DFT results

Calculations on a C atom (in a molecule with no bond to the surface; bonded to 3 C and Hf; one of 2 alike) of intact adsorbed Hf(MeCp)2Me(OMe) on amorphous SiO2 surface at a coverage of 4.1 OH per nm² (coverage 0.69 per nm²) with r2SCAN+rVV10 (remark: one small patch, and a learned potential made the glass; the surface is metastable, as it has a lower form) yield a shortest C-C bond distance of 1.42 Å, a max. C-C bond distance of 1.50 Å, a length of the C–Hf bond of 2.53 Å and a height h above the top non-H atom of the adsorbate-free slab of 0.9 Å.